Calculated properties

crystal  case  functional  remark  out-of-plane electric field Ez inside the film (negative if antiparallel to P) [MV/cm]
ferroelectric Pca2_1 Hf0.5Zr0.5O2(001) film sandwiched between W(110) electrodes under short-circuit conditions  8 cation planes thick, ordered alloy, bcc W strained to fit the film, abrupt single-domain model, polarization counted from cubic fluorite, with Ti in place of all the outermost cations at its top interface, polarized away from the top interface  r²SCAN+rVV10  not checked against measurements  0.9
ferroelectric Pca2_1 Hf0.5Zr0.5O2(111) film sandwiched between Ru(0001) electrodes under short-circuit conditions  6 cation planes thick, ordered alloy, at +2% biaxial strain, hcp Ru strained to fit the film, abrupt single-domain model, polarization counted from cubic fluorite  RPBE on r²SCAN+rVV10 geometries  not checked against measurements  1.1